With r2SCAN meta-GGA, we obtain for CTa3 (Immm, no. 71) a ρ_calc of 15.16 g/cm³, an energy above the lowest-energy combination of other phases of 187 meV per atom, an atomization energy per atom of 8.21 eV atom⁻¹ and a total density of states (TDOS) at EF of 0.49 per eV per atom.
Calculations on antiperovskite InLu3N with r2SCAN meta-GGA yield a ρ_calc of 10.75 g/cm³, an energy above the lowest-energy combination of other phases of -67 meV per atom, an atomization energy per atom of 5.18 eV atom⁻¹ and a total density of states (TDOS) at EF of 0.37 per eV per atom.
Calculations on ZnBeS2 (R3m) with r2SCAN meta-GGA yield a ρ_calc of 3.39 g/cm³, an energy above the lowest-energy combination of other phases of 51 meV per atom and an atomization energy per atom of 3.85 eV atom⁻¹.
With r2SCAN meta-GGA, we obtain for Li2Ti2VN5 (C2/c) a ρ_calc of 3.60 g/cm³, an energy above the lowest-energy combination of other phases of 14 meV per atom and an atomization energy per atom of 5.48 eV atom⁻¹.
Calculations on La3N4Zr (C2/m, no. 12) with r2SCAN meta-GGA yield a ρ_calc of 6.88 g/cm³, an energy above the lowest-energy combination of other phases of 19 meV per atom, an atomization energy per atom of 6.21 eV atom⁻¹ and a total density of states (TDOS) at EF of 0.25 per eV per atom.
With r2SCAN meta-GGA, we obtain for K2Te (Fddd, no. 70) a ρ_calc of 3.02 g/cm³ and an atomization energy per atom of 2.41 eV atom⁻¹. When K2Te (Fm-3m) is measured, the cohesive energy is 2.52 eV per atom (heats of formation). When K2Te (fluorite, Fm-3m) is measured, the density is 2.52 g/cm³ (pycnometric).
Calculations on LiMoO3 (R3c, no. 161) with r2SCAN meta-GGA yield a ρ_calc of 4.90 g/cm³, an energy above the lowest-energy combination of other phases of 68 meV per atom, an atomization energy per atom of 5.34 eV atom⁻¹ and a total density of states (TDOS) at EF of 0.29 per eV per atom.
With r2SCAN meta-GGA, we obtain for GaHf3In2 (I4mm, no. 107) a ρ_calc of 11.09 g/cm³, an energy above the lowest-energy combination of other phases of 40 meV per atom, an atomization energy per atom of 4.79 eV atom⁻¹ and a total density of states (TDOS) at EF of 0.52 per eV per atom.
With r2SCAN meta-GGA, we obtain for BaO3Po (R3c, no. 161) a ρ_calc of 7.49 g/cm³ and an atomization energy per atom of 4.52 eV atom⁻¹.
Calculations on AlCrGeSe5 (Cm, no. 8) with r2SCAN+rVV10 yield a ρ_calc of 4.69 g/cm³, an energy above the lowest-energy combination of other phases of 48 meV per atom and an atomization energy per atom of 3.78 eV atom⁻¹.
With r2SCAN+U, we obtain for LaMoO3 (R-3c) a ρ_calc of 7.01 g/cm³ and an energy above the lowest-energy combination of other phases of 27 meV per atom.
Calculations on NaSn (R-3m, no. 166) with r2SCAN meta-GGA yield a ρ_calc of 3.94 g/cm³, an energy above the lowest-energy combination of other phases of 66 meV per atom, an atomization energy per atom of 2.37 eV atom⁻¹ and a total density of states (TDOS) at EF of 0.14 per eV per atom.
With r2SCAN meta-GGA, we obtain for SiTa4 (Fmmm, no. 69) a ρ_calc of 14.65 g/cm³, an energy above the lowest-energy combination of other phases of 88 meV per atom, an atomization energy per atom of 7.60 eV atom⁻¹ and a total density of states (TDOS) at EF of 0.63 per eV per atom.
Calculations on AuGeSe3 (Pm) with r2SCAN+rVV10 yield a ρ_calc of 6.38 g/cm³, an energy above the lowest-energy combination of other phases of 43 meV per atom and an atomization energy per atom of 3.37 eV atom⁻¹.
Calculations on CCo8F9Mg4NO39Si16 (P1, no. 1) with r2SCAN+U+rVV10 yield a ρ_calc of 2.84 g/cm³ and an energy above the lowest-energy combination of other phases of 53 meV per atom.
With r2SCAN+U, we obtain for F5IrTi (R-3, no. 148) a ρ_calc of 5.37 g/cm³ and an energy above the lowest-energy combination of other phases of 125 meV per atom.
With r2SCAN+rVV10, we obtain for O5Sn3Te (P-62m, no. 189) a ρ_calc of 5.03 g/cm³, an energy above the lowest-energy combination of other phases of 307 meV per atom and an atomization energy per atom of 4.37 eV atom⁻¹.
Calculations on La2BiS5 (P-1) with r2SCAN+rVV10 yield a ρ_calc of 5.38 g/cm³, an energy above the lowest-energy combination of other phases of 57 meV per atom and an atomization energy per atom of 5.00 eV atom⁻¹.
With r2SCAN+U, we obtain for FFeO3Ti (P21, no. 4) a ρ_calc of 4.38 g/cm³ and an energy above the lowest-energy combination of other phases of 11 meV per atom. In the lab, FFeO3Ti (rutile, P42/mnm) shows a density of 4.39 g/cm³ (X-ray density, X-ray cell).
Calculations on CrS2 (C2/m, no. 12) with r2SCAN+rVV10 yield a ρ_calc of 3.64 g/cm³ and an atomization energy per atom of 4.16 eV atom⁻¹.
With r2SCAN meta-GGA, we obtain for BW4 (Pmmm, no. 47) a ρ_calc of 17.48 g/cm³, an energy above the lowest-energy combination of other phases of 141 meV per atom, an atomization energy per atom of 7.63 eV atom⁻¹ and a total density of states (TDOS) at EF of 0.35 per eV per atom.
Calculations on O6Sc3Tm (P-1, no. 2) with r2SCAN meta-GGA yield a ρ_calc of 5.34 g/cm³ and an energy above the lowest-energy combination of other phases of 28 meV per atom.
Calculations on Mn2SeTe2 (C2/c, no. 15) with r2SCAN+rVV10 yield a ρ_calc of 5.60 g/cm³, an energy above the lowest-energy combination of other phases of 121 meV per atom and an atomization energy per atom of 3.42 eV atom⁻¹.
With r2SCAN meta-GGA, we obtain for CoTh (I41/amd, no. 141) a ρ_calc of 11.82 g/cm³, an energy above the lowest-energy combination of other phases of 11 meV per atom, an atomization energy per atom of 5.49 eV atom⁻¹ and a total density of states (TDOS) at EF of 0.73 per eV per atom.